F on O's site in amorphous In-Ga oxide (In:Ga = 3:1), at an O site originally bonded to Ga at 1.95 Å, In at 2.14 Å, In at 2.26 Å, In at 2.45 Å, Fermi level at the conduction band minimum, against ½F2 and ½O2 / HISS (remark: a learned potential made the glass; not checked against measurements; one site in one model; includes a lasting rearrangement of the glass) / formation energy at charge -1 2.15 eV
amorphous In-Ga oxide (In:Ga = 1:5), O atom (bonded to 3 Ga; 3.00 Å from the defect) at interstitial H (charge +1; as a hydroxyl; nearest metals Ga at 2.4 Å, Ga at 2.5 Å, In at 2.7 Å, Ga at 2.8 Å and Ga at 3.0 Å) / r2SCAN (remark: such values missed their lab check; a learned potential made the glass) / ¹⁷O C_Q 5.37 MHz / electric field gradient asymmetry parameter 0.36
Si(100) (2×1) reconstructed surface with every dimer atom capped by one H, reaction Si-H* + HfI4 → Si-HfI3* + HI, 1.18 nm² cell / ωB97M-V//r²SCAN+rVV10 (remark: r2SCAN+rVV10 missed its lab check on barriers) / activation barrier relative to the adsorbed state 1.72 eV / apparent barrier (transition state vs. separated reactants) 1.10 eV
pristine TiC(100), reaction SiMe3(NMe2) → SiMe3* + NMe2* (SiMe3(NMe2) = (dimethylamino)trimethylsilane), 1.21 nm² cell, gas at 10 Pa / transition-state theory on optB88-vdW//r²SCAN+rVV10 (remark: r2SCAN+rVV10 missed its lab check on sticking probabilities) / Arrhenius activation energy for reaction from the adsorbed state (250 °C) 1.46 eV / log10 of the first-order rate constant for reaction of the adsorbed species, in s⁻¹, at 250 °C -3.2 / log10(k_rev/s⁻¹) at 250 °C -0.7 / base-10 logarithm of the per-site forward rate in s⁻¹ at 250 °C, assuming no reverse reaction -8.4
corundum-type Ga₂O₃, substitutional sodium on the gallium site (Na_{Ga}) / r²SCAN with HSE06 band edges + a polaron self-interaction correction (remark: the host's gap may be too narrow; the carriers probably lie mostly on the host's atoms) / transition level ε(-1/-2) measured from the VBM 1.74 eV / transition level ε(-1/-2) measured down from the CBM 2.90 eV
gaseous GaHEt2, name: diethylhydridogallium / ωB97X-D3(BJ) / centre-to-ligand Ga–H distance 1.580 Å / centre-to-ligand Ga–C distance 1.973 Å / angle C-Ga-C 120 ° / carbon–gallium–hydrogen angle 120 °
α-cristobalite SiO2(101) with 4.9 single silanols per nm², etch step (*NH)3SiF + H(g) → (*NH)2SiF• + *NH2 (H• breaking the Si-N back bond, from the N side; NH in place of three of the site's O neighbours), 1.63 nm² cell / r²SCAN+rVV10 (remark: the saddle covers only part of the step) / zero-point vibrational energy correction to the barrier from the adsorbed state 0.20 eV / ΔZPE‡ (separated reactants → TS) 0.25 eV
Sr-substituted wurtzite ZnO (4.17% cation-site substitution), stress-free, one quasi-random Zn46Sr2O48 cell / r2SCAN (remark: not checked against measurements) / ε⊥(0) relative to c at fixed strain 8.86 / ε∥(0) for E ∥ c at fixed strain 9.78
zinc-blende GaAs, interstitial nitrogen atom (Nᵢ), charge +1, atom: Ga with 1 N at 1.87 Å and 2 As at 2.35 to 2.36 Å, 1.9 Å from the defect / PBEsol ΔSCF on r²SCAN geometries (remark: such values missed their lab check, which had only other elements; one k-point can split like atoms by about 0.3 eV) / Ga 2p binding energy shift with respect to the pristine bulk 0.48 eV
hexagonal GaN, nitrogen self-interstitial (Nᵢ), charge +1, spin 1, about Cs symmetry, nucleus: Ga with 4 N at 1.90 to 1.96 Å, 1.96 Å from the atom with the most spin / PBEsol on HSE06 geometries (remark: the isotropic part lacks core polarization) / Fermi contact term for ⁶⁹Ga 66.2 MHz / ⁶⁹Ga anisotropic hyperfine parameter b (A∥ = a + 2b) 12.5 MHz
Ir dissolved interstitially in low-k organosilicate glass (SiCOH) with two CH3 groups for every three Si, mean over cells' lowest sites / DD-PBE0 on r²SCAN geometries (remark: not checked against measurements; the glass is a bond-switching model) / transition level ε(+1/0) measured from the VBM 5.09 eV / transition level ε(0/-1) measured from the VBM 6.25 eV
aqueous cleavage of the Al-O bond of [Al(OH)3-OSi(OH)3]⁻ (a cluster model of a silicate of Al) by F⁻, 3 further explicit waters, etchant at 1 mol/L, a path on which the metal first binds the new group / ωB97M-V/C-PCM//B3LYP-D4 (remark: this method missed its lab check; continuum solvation is poor at so high a charge; the metal has fewer neighbors than in many solids, so may react far more easily than its film; the metal may hold too few waters; ωB97M-V's barriers on metals are below measured ones; forms with a further bridge, which can be much lower, were left out) / activation free energy at 25 °C (largest rise from the reactants or any earlier minimum) 47.6 kJ mol⁻¹ / log₁₀(k_TST/s⁻¹) per bond (25 °C, [etchant] = 1 M) 4.5
Si₂₂C₂₂O₃₃H₆₆ model of organosilicate glass (SiCOH) with a methyl-to-silicon ratio of 1, one He atom, at one cell's bottleneck, centred 1.64 Å from the nearest atom of the undisturbed glass, closest contact He to H 2.29 Å, at the transition state / r²SCAN+rVV10 (remark: the glass is a bond-switching model; the top is approximate, as no saddle converged) / He Bader charge -0.02 e / maximum host-atom displacement 1.03 Å / glass-network distortion energy ΔE_dist 0.07 eV
CsCl-type ScPd, averaged over orientations, single crystal with fully diffuse surfaces / RPBE + a Boltzmann size-effect model (remark: not checked against measurements; its bulk resistivity comes from a calculation that missed its lab check; the phonons aren't converged) / thin-film resistivity at 295 K and 5 nm thickness 18.7 μΩ-cm / thin-film resistivity at 295 K and 10 nm thickness 14.5 μΩ-cm / thin-film resistivity at 295 K and 20 nm thickness 12.3 μΩ-cm / thin-film resistivity at 295 K and 50 nm thickness 11.1 μΩ-cm
gallium zinc oxide (amorphous, 1 Ga per 2 Zn), Ga atom (bonded to 4 O; 2.47 Å from the defect) at interstitial H (charge -1; as a hydroxyl; nearest metals Zn at 2.4 Å, Ga at 2.5 Å, Zn at 2.5 Å, Zn at 2.5 Å and Ga at 3.0 Å) / r2SCAN (remark: not checked against measurements; a learned potential made the glass; metals trap two of the electrons, and in HSE06 such forms are almost never as stable as charge +1; without the cell's charged background, about 0.2 eV higher per unit of positive charge; with the core hole its sign may differ) / Ga 1s binding energy shift in the initial-state approximation, relative to the Ga mean in the pristine film -0.05 eV / initial-state ΔBE(Ga 1s) vs. the same atom without the defect 0.11 eV
the gas-phase ligand exchange Nb(CH3O)5 + Si2H6 → NbH(CH3O)4 + CH3OSiH2SiH3 / r²SCAN-D4//ωB97X-D3(BJ) (remark: not checked against measurements) / H(products) − H(reactants) at 298 K 47.2 kJ mol⁻¹